Calculated properties

crystal & symmetry & case & method & mean electron mass [electron masses] \\
\hline
Zn3P2O8 & C2/c, no. 15 & +2.4% [001] uniaxial strain & DFT-PBE & 0.45 \\